First-principles data

Task: estimate the DD-r²SCANH result for triclinic CuAg₃Si₂Se₆ [P1] (at a pressure of 1 GPa).
Answer: theoretical E_g (direct) 1.961 eV

Task: estimate the HSE06 result for orthorhombic SrPb₄Se₅ [Immm].
Answer: theoretical E_g (direct) 1.390 eV

Q: What does HSE03 give for orthorhombic InAlPSb [Pmm2]?
A: The theoretical E_g (direct) is 0.711 eV.

Task: estimate the HSE06 result for orthorhombic HZnOF [Pnma] (applied [100]–[010] shear of +3%).
Answer: theoretical E_g (direct) 4.766 eV, E(ε) − E(0) 0.869 meV per atom and shear stress τ 0.972 GPa

Q: What does PBEsol give for tetragonal CaZnAsF [P4/nmm]?
A: The theoretical E_g (direct) is 1.073 eV.

Task: estimate the DD-r²SCANH result for orthorhombic KLiTlTaSe₄ [I222].
Answer: theoretical E_g (direct) 3.350 eV

Task: estimate the HSE06 result for trigonal ordered Sc₀.₂₅Al₀.₇₅N [P3m1].
Answer: theoretical E_g (direct) 4.235 eV

Task: estimate the r²SCAN+D3(BJ)-ATM result for orthorhombic CaMg₂CdO₄ [Cmmm] (+3% biaxial strain in (001), no Poisson relaxation).
Answer: theoretical E_g (direct) 3.262 eV

Q: What does DD-PBE0 give for tetragonal Cs₂GeF₂Cl₄ [I4/mmm] (+3% biaxial strain parallel to (001))?
A: The theoretical E_g (direct) is 7.030 eV.

Q: What does evGW@r²SCAN give for cubic AlNbO₄ [F4̄3m]?
A: The theoretical E_g (direct) is 8.242 eV.

Q: What does B3LYP give for tetragonal SnSi₂ [I4̄m2]?
A: The theoretical E_g (direct) is 1.514 eV.

Task: estimate the HSE06 result for NaAg3HfS4 [P-43m].
Answer: theoretical E_g (direct) 2.964 eV